Calculated properties

Sc1 Zn3 (P6_3/mmc) / r2SCAN / ε_2^inter(0.5 eV): 102 / ε_2^inter(0.75 eV): 77 / ε_2^inter(1 eV): 52 / ε_2^inter(1.25 eV): 31 / ε_2^inter(1.5 eV): 20 / ε_2^inter(2 eV): 15
MgZn4S5 (P3m1) / r2SCAN / number of electrons in occupied 3d states per Zn atom: 10 / band center ε_3d − E_VBM of occupied Zn states: -6.05 eV / number of electrons in occupied 3p states per S atom: 5.3 / band center ε_3p − E_VBM of occupied S states: -2.40 eV
Br2 H2 U1 (C2/m) / r²SCAN+rVV10 / electron effective mass along b: 2.8 m₀ / effective electron mass at 2° to the a direction: 4.0 m₀
F12 Na6 Tl1 (R-3) / r2SCAN / enthalpy of formation: -2.28 eV atom⁻¹
TlCO3 (R-3) / r2SCAN / V/N: 14.7 Å3/atom
La2 Mg1 N1 (R3m) / r²SCAN+rVV10 / plasma energy: 2.64 eV / r.m.s. Fermi speed: 4.41 ×10⁵ m/s / ρ_0λ product: 34.8 ×10⁻¹⁶ Ω m² / lowest Drude plasma frequency: 1.64 eV / largest principal plasma frequency: 3.01 eV / resistivity scaling figure of merit ρλ for the best axis: 28.0 ×10⁻¹⁶ Ω m²
Ga2Te5 (Cc) / r²SCAN+rVV10 / average QTAIM atomic volume of Ga: 17.3 Å3 / average QTAIM atomic volume of Te: 38.4 Å3
Au1 Ge1 Nd1 (P6_3mc) / r2SCAN (remark: metallic, and in good metals electrons carry most of the heat) / ratio of bulk to shear moduli (K/G): 2.06 / longitudinal sound velocity: 3.87 km s⁻¹ / shear wave velocity: 2.10 km s⁻¹ / mean sound speed: 2.35 km s⁻¹ / Debye temperature: 247 K / minimal lattice thermal conductivity (k_min): 0.56 W m⁻¹ K⁻¹
Au5 La1 Sc4 (P4/mmm) / r2SCAN / number of electrons in occupied 5d states per Au atom: 9.6 / occupied Au 5d band center relative to the Fermi level: -5.14 eV
CsLiMoO4 (F-43m) / r2SCAN / number of electrons in occupied 5p states per Cs atom: 6.0 / band center ε_5p − E_VBM of occupied Cs states: -6.14 eV / number of electrons in occupied 4d states per Mo atom: 3.5 / band center ε_4d − E_VBM of occupied Mo states: -3.15 eV / number of electrons in occupied 2p states per O atom: 4.9 / band center ε_2p − E_VBM of occupied O states: -1.45 eV
InWO4 (Cmmm) / HSE06 / theoretical band-gap energy: 1.88 eV
Er2 Mo1 O6 (C2/c) / r2SCAN (remark: 4f levels left out) / E above hull: 0.0 meV atom⁻¹ / crystal density: 7.87 g/cm^3
Cd1 Cs3 I8 Rb3 (R-3m) / r²SCAN+rVV10 / V_zz at the Cs nucleus: -5.01 ×10²¹ V/m² / Cs quadrupolar asymmetry parameter η_Q: 0.94 / absolute value of the nuclear quadrupole coupling constant of cesium: 0.415 MHz / highest-frequency Cs NQR line: 0.081 MHz / V_zz at the Rb nucleus: 2.43 ×10²¹ V/m² / Rb quadrupolar asymmetry parameter η_Q: 0.54
Sc1 Zn5 Zr2 (I4/mmm) / r2SCAN / plasma energy: 3.27 eV / r.m.s. Fermi speed: 3.88 ×10⁵ m/s / ρ_0λ product: 19.3 ×10⁻¹⁶ Ω m² / lowest Drude plasma frequency: 2.51 eV / largest principal plasma frequency: 3.60 eV / resistivity scaling figure of merit ρλ for the best axis: 16.7 ×10⁻¹⁶ Ω m²
Au3 Pt2 Zn4 (C2/m) / r2SCAN / reflectivity at 450 nm: 46 % / reflectivity at 550 nm: 65 % / reflectivity at 633 nm: 70 % / reflectivity at 650 nm: 71 %
YAu2Bi (Fm-3m) / r2SCAN / enthalpy of formation: -0.59 eV atom⁻¹